compound  space group  method  result
Be3MgSiB3P3O18  P-6c2  HSE06  calculated smallest valence-to-conduction band separation at the same k-point 7.67 eV; theoretical density 2.83 g/cm³; energy relative to the most stable decomposition products 72 meV atom⁻¹
GeTaO4  Cc  r2SCAN  calculated smallest valence-to-conduction band separation at the same k-point 2.78 eV
Al2MgSiN4  Pmn21  HSE06  calculated smallest valence-to-conduction band separation at the same k-point 5.81 eV; theoretical density 3.22 g/cm³; energy relative to the most stable decomposition products 4 meV atom⁻¹
Ni6TiO8 (nickel titanium oxide)  Fm-3m  r²SCAN+U  calculated smallest valence-to-conduction band separation at the same k-point 3.49 eV